First-principles data

When the (21-31) surface plane of Co4MnTh [P-6m2] is calculated with r2SCAN meta-GGA, the E_surf is 1.95 J/m².